Simulation summary

LiCuHgSiS4 (space group I-4) was studied in HSE12s, where its calculated smallest direct gap equals 2.435 eV and its harmonic mean of the directional hole effective masses equals 2.090 m0.
Within HSE06 hybrid DFT, monoclinic ordered Ge0.5Sn2.5C (space group Pm) (remark: doubtful: the k-mesh, or the interpolation on it, may be too coarse) is found to have an electronic density of states near the Fermi level (within about 0.2 eV) of 0.350 states/eV per atom.
tetragonal La2TiN2S2 (space group I4/mmm) was studied in SCAN+rVV10, where its harmonic mean of the directional hole effective masses equals 0.318 m0.
rhombohedral BaZn2Si (space group R3m) was studied in BEEF-vdW, where its electronic density of states near the Fermi level (within about 0.2 eV) equals 0.476 states/eV per atom and its average vF equals 3.641 10⁵ m/s.
Within rVV10, rhombohedral PbZnTe2 (space group R3m) (biaxial ε∥ = -2%, (0001) plane) is found to have a harmonic mean of the directional hole effective masses of 0.339 m0, an elastic strain energy of 5.549 meV per atom and a mean in-plane stress σ∥ (positive = tensile) of -1.284 GPa.
monoclinic MnCoNi2B4 (space group Pm) was studied in PET-OMat-S (machine-learned potential), where its compression modulus equals 260 GPa.
Within HSE06 hybrid DFT, TiMo3 (space group Fm-3m) is found to have a V/N of 15.4 Å3/atom.
Within GGA-PBEsol, tetragonal CdCN2 (cadmium cyanamide) (space group I-42d) (lattice fixed to that of ZnCN2) (remark: without LO-TO splitting) is found to have a maximum zone-center phonon frequency (no LO-TO splitting) of 2120 cm-1.